Calculated properties

CuAu-type In0.5Ga0.5As, (Si_In–Zn_Ga) defect complex, In and Ga layered alternately on (001) planes (idealized ordering of a mostly random alloy), defect charge 0, C1 symmetry by RPBE at r2SCAN's lattice -> mean distance from Si to 4 As neighbours (for the defect's Si, 64-site cell, one k-point) 2.413 Å